crystal; space group; case; functional; result
CCrNTi; Cm, no. 8; +2.4% shear strain between [001] and [010]; PBE; "density of states within about 0.4 eV of the Fermi energy 0.317 states/eV per atom; largest local spin magnetic moment μ_spin 1.887 μB"
AlBrCuN; I2₁2₁2₁, no. 24; +1.6% biaxial strain in the (001) plane; PBEsol; "lattice constant a 4.914 Å; unit-cell parameter b 4.972 Å; length of lattice vector c 10.79 Å; density 4.646 g cm⁻³; mean distance to the closest neighbouring atom 2.029 Å; shortest bond length from N to its first coordination sphere 1.840 Å"